Cd2HgS2Se [P3m1], -1.6% biaxial strain parallel to (0001)
functional: PBEsol
E_strain: 4.193 meV per atom
average in-plane stress (σxx + σyy)/2 (tensile > 0): -1.525 GPa

CoNiSi4 [C2/m], +1.5% uniaxial strain along [001]
functional: PET-MAD-S 1.6 (machine-learned potential)
E_strain: 1.861 meV per atom
uniaxial stress (+ tensile, − compressive): 3.199 GPa

antifluorite PbMg2, biaxially strained by +1.5% in the (001) plane, cell otherwise fixed
functional: PBE
E_strain: 2.977 meV per atom
average in-plane stress (σxx + σyy)/2 (tensile > 0): 1.078 GPa

GaAlAsBi [I2_12_12_1], biaxially strained by +2% in the (001) plane, cell otherwise fixed
functional: LDA
E_strain: 7.947 meV per atom
average in-plane stress (σxx + σyy)/2 (tensile > 0): 2.359 GPa

Ga6PAs5 [P3m1], biaxially strained by +2.4% in the (10-10) plane, cell otherwise fixed
functional: PBEsol
E_strain: 12.74 meV per atom
average in-plane stress (σxx + σyy)/2 (tensile > 0): 3.795 GPa

MnP-type PdGe, [100]–[001] shear strain: +2.4%
functional: PET-OMAD-S (machine-learned potential)
E_strain: 2.232 meV per atom
shearing stress (τ): 1.885 GPa

Ga5PAs4 [R3m], -1% biaxial strain parallel to (0001)
functional: SevenNet-l3i5 (machine-learned potential)
E_strain: 1.913 meV per atom
average in-plane stress (σxx + σyy)/2 (tensile > 0): -1.341 GPa

ZnCdO2 [P3m1], +1.5% biaxial strain parallel to (0001)
functional: LDA
E_strain: 2.606 meV per atom
average in-plane stress (σxx + σyy)/2 (tensile > 0): 2.162 GPa

CdY4As4S [R3m], under uniaxial strain of +2% in the [0001] direction
functional: PET-OMat-S (machine-learned potential)
E_strain: 1.432 meV per atom
uniaxial stress (+ tensile, − compressive): 0.720 GPa

RuNiGa2 [P4/mmm], +4.5% shear strain between [100] and [001]
functional: PET-OMat-S (machine-learned potential)
E_strain: 5.780 meV per atom
shearing stress (τ): 3.101 GPa

MoWS3Te [P3m1], -4.5% biaxial strain parallel to (0001)
functional: MACE-MPA-0+D3(BJ) (machine-learned potential)
E_strain: 73.33 meV per atom
average in-plane stress (σxx + σyy)/2 (tensile > 0): -15.05 GPa

Hg4Se3S [P-43m], -1.2% biaxial strain parallel to (001)
functional: Stillinger-Weber (force field)
E_strain: 1.664 meV per atom
average in-plane stress (σxx + σyy)/2 (tensile > 0): -0.815 GPa

Pd2TiZrSi4 [Pm], +2% biaxial strain parallel to (100)
functional: PET-OMAD-S (machine-learned potential)
E_strain: 4.762 meV per atom
average in-plane stress (σxx + σyy)/2 (tensile > 0): 2.182 GPa

In2NAs [Pmn2_1], +2.4% biaxial strain parallel to (001)
functional: MACE-MPA-0 (machine-learned potential)
E_strain: 9.619 meV per atom
average in-plane stress (σxx + σyy)/2 (tensile > 0): 2.886 GPa

Al5GaInAs7 [Cm], under uniaxial strain of +1% in the [010] direction
functional: GFN1-xTB (tight binding)
E_strain: 0.445 meV per atom
uniaxial stress (+ tensile, − compressive): 0.615 GPa

MgCdZn8O10 [P3m1], +2% uniaxial strain along [1-100]
functional: PBEsol
E_strain: 1.598 meV per atom
uniaxial stress (+ tensile, − compressive): 2.182 GPa

Nb2TaN3 [R32], biaxially strained by -3% in the (0001) plane, cell otherwise fixed
functional: PET-MAD-S 1.6 (machine-learned potential)
E_strain: 44.02 meV per atom
average in-plane stress (σxx + σyy)/2 (tensile > 0): -22.86 GPa

Ti2ZrBa3O9 [P4mm], under uniaxial strain of -0.5% in the [001] direction
functional: PBEsol
E_strain: 0.156 meV per atom
uniaxial stress (+ tensile, − compressive): -0.698 GPa

GaIn3SbAs3 [R3m], biaxially strained by +1% in the (0001) plane, cell otherwise fixed
functional: PBE
E_strain: 2.046 meV per atom
average in-plane stress (σxx + σyy)/2 (tensile > 0): 1.114 GPa

FeNi [R-3m], -1.6% biaxial strain parallel to (0001)
functional: MACE-MPA-0 (machine-learned potential)
E_strain: 6.187 meV per atom
average in-plane stress (σxx + σyy)/2 (tensile > 0): -5.579 GPa

Pd2GeSi [P2_1/m], +1.5% biaxial strain parallel to (010)
functional: SevenNet-l3i5 (machine-learned potential)
E_strain: 1.822 meV per atom
average in-plane stress (σxx + σyy)/2 (tensile > 0): 1.227 GPa

anti-CdCl2-type Cs2O, biaxially strained by +2% in the (0001) plane, cell otherwise fixed
functional: AM05
E_strain: 2.663 meV per atom
average in-plane stress (σxx + σyy)/2 (tensile > 0): 0.572 GPa

MoCrMg2O8 [Amm2], under uniaxial strain of -2.25% in the [100] direction
functional: PBEsol
E_strain: 1.805 meV per atom
uniaxial stress (+ tensile, − compressive): -1.843 GPa

ZrSn2PtSe8, sheet, +0.75% biaxial strain in its plane
functional: PET-OMAD-S (machine-learned potential)
E_strain: 0.957 meV per atom
mean normal membrane stress (tension positive): 0.498 N/m

MoWO6 [P4mm], +1% biaxial strain parallel to (001)
functional: PBE
E_strain: 3.314 meV per atom
average in-plane stress (σxx + σyy)/2 (tensile > 0): 3.880 GPa

ferruccite (NaBF4) [Cmcm], +1% biaxial strain in the (100) plane, other dimensions held
functional: RPBE
E_strain: 0.455 meV per atom
average in-plane stress (σxx + σyy)/2 (tensile > 0): 0.510 GPa

LaBiAl2O6 [I-42m], -1% uniaxial strain along [001]
functional: PBEsol
E_strain: 0.919 meV per atom
uniaxial stress (+ tensile, − compressive): -2.562 GPa

PbZnAg4Li2 [R-3m], -2.4% biaxial strain parallel to (0001)
functional: PET-OMat-S (machine-learned potential)
E_strain: 6.891 meV per atom
average in-plane stress (σxx + σyy)/2 (tensile > 0): -2.573 GPa

NiZr6Te2 [P-62m], -0.8% biaxial strain parallel to (10-10)
functional: SevenNet-l3i5 (machine-learned potential)
E_strain: 1.057 meV per atom
average in-plane stress (σxx + σyy)/2 (tensile > 0): -0.994 GPa

Ti3HfN4 [P4/mmm], +3% biaxial strain parallel to (100)
functional: MACE-MPA-0 (machine-learned potential)
E_strain: 25.82 meV per atom
average in-plane stress (σxx + σyy)/2 (tensile > 0): 13.06 GPa

VGaRb4F12 [P-3m1], under uniaxial strain of -3% in the [0001] direction
functional: PBEsol
E_strain: 0.649 meV per atom
uniaxial stress (+ tensile, − compressive): -0.404 GPa

Sn4CuAg11 [Pm], -3% biaxial strain parallel to (001)
functional: SevenNet-0 (machine-learned potential)
E_strain: 5.578 meV per atom
average in-plane stress (σxx + σyy)/2 (tensile > 0): -1.434 GPa